DFT-r2SCAN run on Ba2RhH5 in I4mm finished: shortest Rh–H distance = 1.68 angstrom, shortest Ba–H distance = 2.82 angstrom
DFT-r2SCAN run on Li3CuO2 in Ibam finished: shortest Cu–O distance = 1.85 angstrom, shortest Li–O distance = 1.96 angstrom
DFT-r2SCAN run on Hf₃Fe₄As₄ in No. 6 finished: shortest Fe–As distance = 2.43 angstrom, shortest Hf–As distance = 2.61 angstrom
r2SCAN+rVV10 run on CoSbSe₃ in No. 62 finished: shortest Co–Se distance = 2.36 angstrom, shortest Sb–Se distance = 2.65 angstrom
DFT-r2SCAN run on Y₂ScP₃ in No. 139 finished: shortest Sc–P distance = 2.71 angstrom, shortest Y–P distance = 2.76 angstrom
r2SCAN+U run on BaLaTi₂O₆ in No. 123 finished: shortest Ti–O distance = 1.96 angstrom, shortest La–O distance = 2.71 angstrom, shortest Ba–O distance = 2.81 angstrom
DFT-r2SCAN run on Zr₆CrSb₂ in No. 189 finished: shortest Zr–Cr distance = 2.68 angstrom, shortest Zr–Sb distance = 3.00 angstrom
DFT-r2SCAN run on Ba₂Y(BO₃)₂Cl in No. 11 finished: shortest B–O distance = 1.35 angstrom, shortest Y–O distance = 2.25 angstrom, shortest Ba–O distance = 2.63 angstrom, shortest Ba–Cl distance = 3.18 angstrom
DFT-r2SCAN run on Cu₂RuGa in No. 123 finished: first-neighbor distance r(Cu–Cu) = 2.54 angstrom, shortest Ru–Ga distance = 2.54 angstrom
DFT-r2SCAN run on Zr2Pd3In in P-3m1 finished: shortest Zr–Pd distance = 2.78 angstrom, shortest Pd–In distance = 2.79 angstrom
r2SCAN+rVV10 run on RaPbI₄ in No. 12 finished: shortest Pb–I distance = 3.22 angstrom, shortest Ra–I distance = 3.49 angstrom
DFT-r2SCAN run on Ca₈ZnIn₂ in No. 12 finished: shortest Ca–Zn distance = 3.15 angstrom, shortest Ca–In distance = 3.20 angstrom